Simulation summary

crystal; system; functional; effective coordination number of Hf; mean bond length of Hf [Å]; effective coordination number of O; mean bond length of O [Å]
o-HfO2 (Pca2₁, polar); (101) film, εxx = εyy = -3%; r2SCAN+rVV10; 6.8; 2.109; 3.4; 2.108